DFT results

- amorphous In-Ga-O with In:Ga = 3:1, In atom (bonded to 5 O; to 6 O without the defect; 3.59 Å from the defect) at an O vacancy holding one H (charge -1; as H on metal; the missing O was bonded to 4 In; nearest metals Ga at 1.6 Å, In at 2.2 Å, In at 2.3 Å, In at 2.6 Å and In at 3.7 Å): r2SCAN meta-GGA (remark: not checked against measurements; a learned potential made the glass; it may ionize in a larger cell; metals trap two of the electrons, and in HSE06 such forms are almost never as stable as charge +1; without the cell's charged background, about 0.2 eV higher per unit of positive charge; with the core hole its sign may differ) initial-state In 1s binding energy relative to the average for indium in the defect-free film 0.12 eV, initial-state In 1s core-level binding energy shift relative to the same atom in the defect-free structure 0.17 eV
- reduced-density amorphous InGaZnO₄ (ρ = 5.53 g cm⁻³), O atom (bonded to 1 In, 1 Ga and 1 Zn; to 1 In and 2 Ga without the defect; 2.25 Å from the defect) at an O vacancy (charge +2; the missing O was bonded to 1 Ga and 2 Zn; nearest metals Zn at 2.3 Å, Ga at 2.3 Å, Ga at 3.0 Å, Zn at 3.2 Å and Ga at 3.8 Å): LAK on r²SCAN geometries (remark: such values missed their lab check; a learned potential made the glass; includes a lasting rearrangement of the glass) nuclear quadrupole coupling constant C_Q of ¹⁷O 5.21 MHz
- a fault with a vector of about [0.45 -0.41 0.5], which began as the Al-rich antiphase boundary on (2 1 0) with displacement vector 1/2[1 -1 1] in CsCl-type RuAl: r²SCAN + Landauer transport (remark: this method missed its lab check on pure metals' clean boundaries; it slid to another displacement vector as it relaxed) area-specific resistance 1.98 fΩ m², mean electron reflection probability 72.5 %, area-normalized Landauer conductance 0.3662 ×10¹⁵ S/m²
- Ti(HN(CH3)2)(N(CH3)2)(NH2) adsorbed on N/Ti-terminated TiN(100): optB88-vdW//rev-vdW-DF2 (remark: the same calculation in rev-vdW-DF2 missed its lab check) formation energy ΔE_f with respect to solid titanium and gaseous CH₄, NH₃ and H₂ 0.45 eV
- amorphous Ga2O3, O atom (bonded to 3 Ga; to 2 Ga without the defect; 2.41 Å from the defect) at interstitial H (charge -1; as H on metal; nearest metals Ga at 1.6 Å, Ga at 2.0 Å, Ga at 2.7 Å, Ga at 2.8 Å and Ga at 3.2 Å): HSE06 on r²SCAN geometries (remark: such values missed their lab check; a learned potential made the glass; usually not the lowest form at this charge) nuclear quadrupole coupling constant C_Q of ¹⁷O -4.15 MHz
- hydroxylated anatase TiO₂(001) with 4.7 singly coordinated OH per nm², after adsorbing 1.6 HF per nm², reaction HF(g) → HF(surface, split or whole), lateral cell area of 1.28 nm²: rev-vdW-DF2//r²SCAN+rVV10 (remark: not checked against measurements; a rebuilt layer, which a real surface needn't reach) average ΔE of reaction over the coverage range from zero to the present coverage -1.07 eV, avg. reaction energy, initial coverage 0.8 nm⁻², final coverage as stated -1.00 eV
- gas-phase reaction MoF3 → MoF2 + F: a collision-limit estimate on PBE0-D3(BJ) with Lindemann falloff (remark: not checked against measurements) log k upper limit (base 10, k in s⁻¹) at 300 °C and 100 Pa N₂ -33.0
- silanol-terminated SiO₂ (α-cristobalite, (101) face) with 4.9 single ≡Si–OH sites per nm², C atom (in C7H19HfN2O; bonded to 2 H, N and C; one of 2 alike) of the adsorbed product of the step O-Hf(NEtMe)3* + MeOH → O-Hf(NEtMe)2(OMe)* + HNEtMe (earlier: Hf(NEtMe)4 binds at O-H and loses NEtMe as HNEtMe), surface coverage 0.61 nm⁻²: r²SCAN ΔSCF on r²SCAN+rVV10 geometries (remark: its lab check passed, but had no case like this; the product may have lower forms) C 1s binding energy (referenced to the vacuum level of the adsorbate-free surface, calibrated to one measured line) 290.53 eV
- W (110), bare, reaction MoCl5 → MoCl4* + Cl* at a full inhibitor layer of 1-hexyne (bound by BuCCH → C6H9* + ½ H2; 5.4 per nm²), less one molecule per cell,, 1.48 nm² supercell, gas pressure 10 Pa: transition-state theory on rev-vdW-DF2//r²SCAN+rVV10 (remark: not checked against measurements; an unconfirmed saddle; other bonds change too; the adsorbed precursor is ionized, so this holds only at about one per cell; the inhibitors move aside, over an unknown barrier; the product can fall back, so it assumes a further step that takes 1 s; the top may be a constrained point on the way into the layer; with estimated vibrations) log10(net TOF / s⁻¹) at 250 °C, without competing reactions -5.9, log10(net TOF / s⁻¹) at 400 °C, without competing reactions -7.7, log10(net TOF / s⁻¹) at 550 °C, without competing reactions -8.8
- the gas-phase dissociative electron attachment e⁻ + SiF3(OSiH3) → SiF2(OSiH3)⁻ + F: B2GP-PLYP-D3(BJ)//ωB97X-D3(BJ) (remark: not checked against measurements) thermodynamic threshold (T = 0 K) 4.85 eV
- α-aluminum, vacancy-mediated W diffusion on the Al sublattice, path: the lowest for long-range travel: r2SCAN meta-GGA diffusion barrier 2.75 eV
- gas-phase reaction Ga(Me-amd) + H2O → Ga(OH) + HMe-amd, Me-amd: N,N'-dimethylacetamidinato: ωB97M(2)//PBE0-D3(BJ) (remark: not checked against measurements; the saddle lies below the separated products; the reactants first form a complex; the barrier from the reactants' complex may be much higher) ΔH^‡ at 298 K for one step, referenced to isolated reactants -19.7 kJ/mol